Calculated properties

Formula	Case	Functional	Remark	Result
Pt(CH₃)₂(CO)₂* + H* → Pt(CH₃)(CO)₂* + CH₄* on the Si-terminated PtSi(011) surface (b < a < c)	-	RPBE//rev-vdW-DF2	this method puts whole depositions too far uphill	ΔE_r (each adsorbed species calculated separately) -0.61 eV
4H-carborundum	P atom occupying a C lattice site next to the H interstitial (P(C)–Hᵢ), 4H polytype, charge +1, spin 1/2, on the hexagonal site of C, about Cs symmetry, nucleus: Si with 4 C at 1.87 to 1.89 Å, 4.08 Å from the atom with the most spin, mean of 2 alike	PBEsol on HSE06 geometries	this charge is never the stable one; the isotropic part lacks core polarization	Si-29 contact hyperfine constant -16.8 MHz; b(²⁹Si) (A∥ = a + 2b) -1.55 MHz